Task: estimate the r2SCAN+SOC result for Cs substituting for Ba in Ba2IrGaN [P4/mmm] (1 in 12).
Answer: DOS within ~0.4 eV of EF 0.586 states/eV per atom

Q: What does r2SCAN+rVV10 give for a neutral Si-on-Ni antisite (next to 8 Ni and 4 Si) in Ni5Ga2Si [I4/mmm] (32-atom cell) (remark: doubtful: the average over energy may be far from the value at the Fermi level itself, and can even change the other way)?
A: The DOS within ~0.4 eV of EF is 0.507 states/eV per atom.

Q: What does r²SCAN give for La6Pd9Au3Si2Sb10 [P1] (pair in the middle configuration)?
A: The DOS within ~0.4 eV of EF is 0.345 states/eV per atom.

Q: What does HSE give for a neutral vacancy on the Mo sublattice (VMo) (next to 6 C) in CrMo3C2N2 [P3m1] (32-atom supercell)?
A: The DOS within ~0.4 eV of EF is 0.202 states/eV per atom.

Task: estimate the r²SCAN result for a Ru-on-Ir substitution (RuIr) (4-fold site) in Sr2MgIr3Sb4 [C222] (substituted fraction x = 1/9).
Answer: DOS within ~0.4 eV of EF 0.506 states/eV per atom

Q: What does LDA give for a two-dimensional crystal of HfVS2Se2?
A: The DOS within ~0.4 eV of EF is 0.532 states/eV per atom, the degree of spin polarisation around EF is 59.14 % and the largest atomic spin magnetic moment is 1.014 Bohr magnetons.

Q: What does GGA-PBEsol give for Zr10ZnCdPb6 [P-31m]?
A: The DOS within ~0.4 eV of EF is 0.726 states/eV per atom and the alloy formation enthalpy from the P63/mcm parent compounds Zr5CdPb3 and Zr5ZnPb3 is 3.282 meV per atom.

Q: What does SOGGA give for a neutral vacancy on the Sc sublattice (VSc) (6-fold site) in Sc3BC3 [P4/mmm] (28-atom supercell)?
A: The DOS within ~0.4 eV of EF is 0.247 states/eV per atom.

Q: What does PBEsol+U+SOC give for SrAgCuGe2 [F222]?
A: The DOS within ~0.4 eV of EF is 0.337 states/eV per atom.

Q: What does r²SCAN give for a neutral vacancy on the Pt sublattice (VPt) in Nb2PtNi [P4/mmm] (32-atom supercell)?
A: The DOS within ~0.4 eV of EF is 0.775 states/eV per atom.

Q: What does r²SCAN give for Ti2Ir13Rh [P4_2/mcm] (pair in the middle configuration)?
A: The DOS within ~0.4 eV of EF is 0.710 states/eV per atom and the energy change ΔE on forming the pair from isolated defects is 0.024 eV.

Q: What does r²SCAN give for Cr3Pd [Pm-3n]?
A: The DOS within ~0.4 eV of EF is 1.302 states/eV per atom, the GH is 57.22 GPa, the Young's modulus E in the Hill approximation is 159.8 GPa, the elastic constant C11 is 407.0 GPa, the elastic constant C12 is 181.6 GPa and the elastic constant C44 is 35.02 GPa.

Task: estimate the r²SCAN result for Mn substituting for Ni (next to 1 Pd and 6 Te) in CoPdNi2Te6 [R3] (1 in 6) (remark: doubtful: it relaxed to a cell whose proportions differ from the given one's by over 8%).
Answer: DOS within ~0.4 eV of EF 0.591 states/eV per atom, degree of spin polarisation around EF -4.88 %, M_tot per cell 5.696 Bohr magnetons and largest atomic spin magnetic moment 3.821 Bohr magnetons

Q: What does GGA-PBEsol give for neutral interstitial Ca (Ca_i) in Ca2Au8Sn [P-1] (33-atom supercell) (remark: doubtful: the cell, or its vacuum, may be too small for this result)?
A: The DOS within ~0.4 eV of EF is 0.311 states/eV per atom.

Q: What does BEEF-vdW give for a Fe-on-Co substitution (FeCo) (next to 9 Co and 3 Cu) in Co3Ni3Cu [R3m] (16.7% Fe substitution)?
A: The DOS within ~0.4 eV of EF is 1.108 states/eV per atom, the degree of spin polarisation around EF is -61.18 %, the M_tot per cell is 13.88 Bohr magnetons and the largest atomic spin magnetic moment is 2.256 Bohr magnetons.

Q: What does LDA give for Sc5GeS5 [C2/m]?
A: The DOS within ~0.4 eV of EF is 0.230 states/eV per atom.

Q: What does MVS give for a La-on-Ba substitution (LaBa) in Ba2CuO3 [Immm] (substituted fraction x = 1/10) (remark: doubtful: the average over energy may be far from the value at the Fermi level itself, and can even change the other way)?
A: The DOS within ~0.4 eV of EF is 0.157 states/eV per atom.

Task: estimate the r²SCAN result for Sc6Bi2SbSe3 [C2/m].
Answer: DOS within ~0.4 eV of EF 0.496 states/eV per atom, GH 45.20 GPa, Young's modulus E in the Hill approximation 112.6 GPa, alloy formation enthalpy from the R-3m parent compounds Sc2BiSe and Sc2SbSe 1.130 meV per atom, Hill-averaged Poisson ratio 0.246 and polycrystalline P-wave velocity 4.648 km/s

Q: What does HSE give for Si substituting for C (next to 6 Hf) in Hf2Ta4C5 [C2/m] (1 in 15)?
A: The DOS within ~0.4 eV of EF is 0.248 states/eV per atom.

Task: estimate the HISS result for neutral interstitial Y (Y_i) in Mg3Y3PdAuCu [P3] (27-atom supercell) (remark: doubtful: a label or description may not fit the structure that was computed).
Answer: DOS within ~0.4 eV of EF 0.532 states/eV per atom

Q: What does BEEF-vdW give for MgLaPd2Zn [I-4m2]?
A: The DOS within ~0.4 eV of EF is 0.518 states/eV per atom.

Q: What does optB86b-vdW give for a Fe-on-Mn substitution (FeMn) (8-fold site) in Ti2WMn3 [P4/mmm] (8.33% Fe substitution) (remark: doubtful: the average over energy may be far from the value at the Fermi level itself, and can even change the other way)?
A: The DOS within ~0.4 eV of EF is 0.665 states/eV per atom.

Q: What does SCAN give for Ba3RuSb2O6 [P-3m1]?
A: The DOS within ~0.4 eV of EF is 0.290 states/eV per atom.

Q: What does r2SCAN+rVV10 give for a Cr-on-Au substitution (CrAu) in Nb3Au2 [I4/mmm] (substituted fraction x = 1/10)?
A: The DOS within ~0.4 eV of EF is 0.638 states/eV per atom, the degree of spin polarisation around EF is 1.38 %, the M_tot per cell is 4.126 Bohr magnetons and the largest atomic spin magnetic moment is 3.737 Bohr magnetons.

Task: estimate the GGA-PBEsol result for a neutral vacancy on the Ni sublattice (VNi) (site 4 of 4) in MgZr3Ni8 [Cm] (36-atom supercell) (remark: doubtful: it relaxed to a cell whose proportions differ from the given one's by over 8%).
Answer: DOS within ~0.4 eV of EF 0.820 states/eV per atom

Q: What does rev-vdW-DF2 give for a Ni-on-Pt substitution (NiPt) in YPt2Ge [P6_3/mmc] (substituted fraction x = 1/16)?
A: The DOS within ~0.4 eV of EF is 0.417 states/eV per atom.

Task: estimate the r²SCAN result for Zn4Ga6Al5In [C2/m].
Answer: DOS within ~0.4 eV of EF 0.341 states/eV per atom and alloy formation enthalpy from the Immm parent compounds Zn2Ga3Al3 and Zn2Ga3In3 25.40 meV per atom

Q: What does r2SCAN+rVV10 give for a Fe-on-Rh substitution (FeRh) in Mg4RhCu3 [P4/mmm] (substituted fraction x = 1/4)?
A: The DOS within ~0.4 eV of EF is 0.366 states/eV per atom, the degree of spin polarisation around EF is -6.20 %, the M_tot per cell is 3.033 Bohr magnetons and the largest atomic spin magnetic moment is 2.864 Bohr magnetons.

Task: estimate the HISS result for Hg substituting for In in MgSc2In [P4/mmm] (1 in 8).
Answer: DOS within ~0.4 eV of EF 0.449 states/eV per atom

Task: estimate the AM05 result for an As-on-Mo substitution (AsMo) (site 1 of 2) in MoN [P31c] (substituted fraction x = 1/24).
Answer: DOS within ~0.4 eV of EF 0.416 states/eV per atom

Q: What does WC give for hexagonal close-packed Ru?
A: The DOS within ~0.4 eV of EF is 0.821 states/eV per atom.

Task: estimate the HSE result for Zn substituting for Al (site 2 of 3) in La2Ir3CuAl4 [C222] (1 in 12).
Answer: DOS within ~0.4 eV of EF 0.536 states/eV per atom